crystal	space group	system	method	remark	defect formation energy [eV]
tetragonal La2Zn4SnGe3	P-4m2	neutral B in an interstitial position, 30-atom supercell, elemental reference states	r2SCAN+D3(BJ)-ATM+SOC	doubtful: it includes the strain energy of another functional's geometry	1.50
orthorhombic Hf5IrGa2	Fmmm	neutral Ir monovacancy, 32-atom supercell, elemental reference states	PET-OMat-S (machine-learned potential)	-	3.88
tetragonal Ca2Cu4Si3P	P4mm	neutral Cu on the Si site (site 3 of 3), 40-atom supercell, elemental reference states	DFT (r2SCAN)	-	0.94
rhombohedral HfGe3Si2N8	R3m	neutral Ge monovacancy, 28-atom supercell, elemental reference states	hybrid DFT (HSE06)	doubtful: it includes the strain energy of another functional's geometry	4.25